clean InP(111)A-2×2, reaction AsH2C(CH3)3(g) → AsHC(CH3)3* + H* (dissociative adsorption; AsHC(CH3)3 goes to the In atom and H to the P atom) at two bonded surface atoms (bare In and bare P), 1.80 nm² cell by r2SCAN+rVV10 (remark: this method missed its lab check on barriers) => activation barrier (from the adsorbed state) 0.91 eV, transition-state energy (relative to the separated reactants) 0.19 eV, reverse barrier 1.15 eV
rutile GeO2, Ni atom occupying a Ge lattice site by HSE (remark: this method missed its lab check on levels) => zero phonon line (hole capture at charge -2) 2.19 eV, relaxation energy (hole capture at charge -2) 1.06 eV, mean phonon energy (hole capture at charge -2) 77 meV, lower bound on the Huang Rhys factor (hole capture at charge -2) 13.9, classical barrier to nonradiative capture (hole capture at charge -2) 0.30 eV, emission peak if radiative (hole capture at charge -2) 1.13 eV
the gas-phase dissociative ionization e⁻ + ScCl2(OtBu) → ScCl(OtBu) + Cl⁺ + 2 e⁻ by B2GP-PLYP-D3(BJ)//ωB97X-D3(BJ) (remark: not checked against measurements) => thermochemical threshold energy at 0 K 18.17 eV
CH3CH(CH3)OH(ads) on Ru(0001) at a preadsorbed p-cymene coverage of 0.6 nm⁻², 1.59 nm² cell, cymene: p-cymene by optB88-vdW//rev-vdW-DF2 (remark: the same calculation in rev-vdW-DF2 missed its lab check on clean surfaces) => adsorption energy (negative if bound) -0.94 eV
interstitially incorporated Cd in amorphous Si3N4, charge state +1, EF at midgap, averaged over the lowest-energy site of each cell by DD-PBE0 on r2SCAN geometries (remark: not checked against measurements; a learned potential made the glass; the guest binds to a flaw of the glass in some cells; charge or spin leaves the guest in some cells) => solution energy (against a free Cd atom) 0.98 eV
the first transition state in the aqueous cleavage of the Si-N bond of Si(NH2)3-NH2 (a cluster model of silicon nitride) by H3PO4 with H3O⁺, 3 further explicit waters, etchant at 1 mol/L, its parts already together, associative path; at this point: Si-O forms by B3LYP-D4/C-PCM => magnitude of the imaginary frequency 110 cm-1, Si-O distance (forming bond) 2.991 Å, angle between the forming bond and the bond to the leaving group 70 degrees
amorphous SiO2 surface carrying 4.1 × 10¹⁴ OH/cm², band of the bend of CH bonded to two C and Hf (the 5th highest in wavenumber of 6 such; 2 modes per cell) at the reacting site after the step O-H* + (O)2Hf(C5H5)(NMe2)* → (O)3Hf(C5H5)* + HNMe2 (earlier: HfCp(NMe2)3 binds at O-H and loses NMe2 as HNMe2, then the grafted group loses NMe2 as HNMe2 to another O-H), 1.5 nm² per periodic cell by rev-vdW-DF2 (remark: not checked against measurements; one small patch, and a learned potential made the glass; the product may have lower forms) => infrared intensity (per cell, field normal to the surface) 5.8 km/mol
NiAl(001)/PbZr0.5Ti0.5O3(001)/NiAl(001) capacitor (P4mm film, Ni-terminated electrodes) under short-circuit boundary conditions, 16 cation planes thick, ending in (Zr,Ti)O2 below and PbO above, ordered alloy, CsCl-type NiAl strained to fit the film, abrupt single-domain model, polarized toward the top interface, at the interface that the polarization points away from by r2SCAN+rVV10 (remark: not checked against measurements) => areal density of contacts from the film's Ti to the electrode's Ni 12.6 per nm², shortest length of contacts from the film's Ti to the electrode's Ni 2.96 Å, mean length of contacts from the film's Ti to the electrode's Ni 2.99 Å, areal density of contacts from the film's Zr to the electrode's Al 3.1 per nm², shortest length of contacts from the film's Zr to the electrode's Al 3.47 Å, mean length of contacts from the film's Zr to the electrode's Al 3.47 Å
reaction Rh(MeCp)(chd)* → Rh(cyclo[CH2CHCHCHCHCH])(MeCp)* + H* on Rh(211) precovered with 7.3 CO per nm², 1.78 nm² cell, chd: 1,3-cyclohexadiene by harmonic transition-state theory on optB88-vdW//rev-vdW-DF2 (remark: the same calculation in rev-vdW-DF2 missed its lab check on clean surfaces' barriers; the barrier may be too low, as DFT didn't follow the whole path; may be too fast, as any rise to the separated fragments isn't counted) => log10 of the forward rate constant in s⁻¹ (200 °C) 6.9, log10 of the forward rate constant in s⁻¹ (300 °C) 8.1, log10 of the forward rate constant in s⁻¹ (400 °C) 9.0, log10 of the reaction probability per collision from the gas (300 °C, if the layer doesn't block it) 0.0
rock salt-type ZnO:Li,B (8.33% Li, 8.33% B, relative to all cations), zero external stress, random alloy modelled by one Zn40Li4B4O48 SQS by GGA-PBEsol (remark: not checked against measurements) => lattice constant a 4.266 Å
HfZrO4 (Pc), Ga on Hf's site next to N on O's site, an ordered alloy, in its lowest form at each charge by DD-r2SCAN (remark: its two charges lie on unlike sites or axes; not checked against measurements) => transition level above valence band (+1/-2) 2.71 eV, pressure coefficient of the transition level's height above the valence band (+1/-2) -1 meV/GPa, pressure coefficient of the transition level's depth below the conduction band (+1/-2) 14 meV/GPa
rutile TiO2, Os atom occupying a Ti lattice site, charge +1, spin 3/2, about D2h symmetry, nucleus: O with 3 Ti at 1.95 to 1.96 Å, 4.08 Å from the atom with the most spin, mean of 8 alike by HSE => isotropic ¹⁷O hyperfine coupling a -0.18 MHz, axial ¹⁷O hyperfine coupling b (A∥ = a + 2b) -0.24 MHz, quadrupole coupling eQVzz/h of ¹⁷O 1.68 MHz, field-gradient asymmetry η 0.89, net spin on the atom (in its Voronoi cell) 0.002 electrons, net p spin on the atom (in its PAW sphere) 0.002 electrons
amorphous Ga-Zn oxide (Ga:Zn = 5:1), O atom (bonded to 2 Ga and 1 Zn; 3.27 Å from the defect) at an O vacancy holding two H (charge +2; as one H on metal and a hydroxyl; the missing O was bonded to 3 Ga; nearest metals Ga at 1.8 Å, Ga at 1.8 Å, Ga at 2.5 Å, Ga at 3.3 Å and Ga at 3.4 Å) by LAK on r2SCAN geometries (remark: such values missed their lab check; a learned potential made the glass; the sign means little, as η is near 1) => quadrupole coupling C_Q of ¹⁷O 3.42 MHz
post-reaction complex for the gas-phase ligand metathesis RuCl4 + AlH(CH3)2 → RuHCl3 + Al(CH3)2Cl, singlet state by PW6B95-D3(BJ)//ωB97X-D3(BJ) (remark: not checked against measurements; a ground state's spin is unsure; spin-contaminated) => enthalpy at 298 K relative to the separated reactants -254.9 kJ/mol
a single Ge adatom on Cu(110) by RPBE (remark: the same calculation in r2SCAN+rVV10 missed its lab check on barriers) => hopping diffusion barrier in the easiest direction 0.270 eV, hopping diffusion barrier in the second easiest direction 1.185 eV, barrier for exchange with a surface atom 0.327 eV
RuAl (Pm-3m), randomly placed Re atoms on Al sites, 2.8 per 100 lattice sites, or 6% of the Al sites by GGA-PBEsol => density of states at the Fermi level 0.72 states/(eV atom)